Computed values

orthorhombic CsCaP3O9 in Pnma by r2SCAN => incompressibility 36 GPa
axinite-(Fe) (Ca2FeAl2HSi4BO16) by HSE06 => calculated lowest direct bandgap 4.02 eV
cubic ScPdPtCu in F-43m by r2SCAN => ε′(633 nm) -5.6, ε″(633 nm) 16
MnGeO in P1 by r2SCAN => mean Bader effective charge QB of Mn 1.29 e, mean Bader effective charge QB of Ge 0.01 e, mean Bader effective charge QB of O -1.30 e
monoclinic LaPtAu11 in C2/m by r2SCAN => ε′(633 nm) -6.8, ε″(633 nm) 18
monoclinic Ba2Zn2Ga3 in C2/m by r2SCAN => shortest Zn–Ga distance 2.55 angstrom, minimum Ga–Ga interatomic distance 2.58 angstrom, shortest Ba–Ga distance 3.38 angstrom
NpAm6O12 in R-3 by r2SCAN+U => magnitude of the spin contribution to the neptunium magnetic moment in the presence of SOC 1.91 μ_B, magnitude of the spin contribution to the americium magnetic moment in the presence of SOC 5.03 μ_B, total spin magnetic moment with spin-orbit coupling 35.87 μB per formula unit
Rh2CuAl in Fm-3m by r2SCAN => ε′(633 nm) -2.6, ε″(633 nm) 19